First-principles data

formula, space group, system, functional, remark, result
Ta5Fe, P4/mmm, -, r2SCAN+rVV10, -, density of states within about 0.2 eV of the Fermi level 0.836 states/eV per atom; spin polarisation near the Fermi level 4.74 %; largest spin moment on one atom 1.682 μB
Ni6SnSb, P-6m2, -, vdW-DF2, -, density of states within about 0.2 eV of the Fermi level 0.835 states/eV per atom; shear modulus (Hill average) 39.45 GPa; Young's modulus (Hill average) 106.6 GPa; elastic constant C11 176.5 GPa; elastic constant C12 86.51 GPa; elastic constant C13 90.02 GPa
TaTi2W5, I4/mmm, -, LDA, -, density of states within about 0.2 eV of the Fermi level 1.056 states/eV per atom
Br6Cs2RbW, Fm-3m, -, EV93, -, density of states within about 0.2 eV of the Fermi level 1.467 states/eV per atom
OScZr, P4/nmm, -, GGA-PBEsol, -, density of states within about 0.2 eV of the Fermi level 0.651 states/eV per atom; shear modulus (Hill average) 71.03 GPa; Young's modulus (Hill average) 181.7 GPa; elastic constant C11 246.2 GPa; elastic constant C12 86.23 GPa; elastic constant C13 95.85 GPa
AgInLaSr, F-43m, -, HSE06, -, density of states within about 0.2 eV of the Fermi level 0.647 states/eV per atom; mean Fermi velocity 4.402 10⁵ m/s; shear modulus (Hill average) 19.00 GPa; Young's modulus (Hill average) 49.16 GPa; elastic constant C11 54.20 GPa; elastic constant C12 32.51 GPa
AsBi4GaIn4, Imm2, -, TASK, -, density of states within about 0.2 eV of the Fermi level 0.034 states/eV per atom
AuCdCs2I, P4/nmm, -, WC, -, density of states within about 0.2 eV of the Fermi level 0.283 states/eV per atom
Br3OW, C2/m, uniaxial [100] strain of +1%, r²SCAN, -, density of states within about 0.2 eV of the Fermi level 0.888 states/eV per atom
AuCu6Si, P-6m2, -, GGA-PBEsol, doubtful, density of states within about 0.2 eV of the Fermi level 0.333 states/eV per atom
Al3B2N4Sb, R3m, -, N12, -, density of states within about 0.2 eV of the Fermi level 0.086 states/eV per atom
GaMoW, I4mm, -, rSCAN, -, density of states within about 0.2 eV of the Fermi level 0.781 states/eV per atom; mean Fermi velocity 3.733 10⁵ m/s
Ir3Mg, Imm2, "(001) biaxial strain, ε∥ = -2.25%, ε⊥ = 0", MS-B86bl, -, "density of states within about 0.2 eV of the Fermi level 0.420 states/eV per atom; mean Fermi velocity 5.908 10⁵ m/s; energy relative to the unstrained cell 32.16 meV/atom; mean in-plane stress, positive in tension -17.07 GPa"
AlIrMo3Ti3, R3, -, rev-vdW-DF2, -, density of states within about 0.2 eV of the Fermi level 0.755 states/eV per atom
BiO2Y2, I4/mmm, under biaxial strain of -1.2% in the (100) plane, GGA-PBEsol, -, "density of states within about 0.2 eV of the Fermi level 0.120 states/eV per atom; energy relative to the unstrained cell 1.624 meV/atom; mean in-plane stress, positive in tension -1.261 GPa"
CaLaS2, R-3m, -, rev-vdW-DF2, -, density of states within about 0.2 eV of the Fermi level 0.353 states/eV per atom; mean Fermi velocity 6.238 10⁵ m/s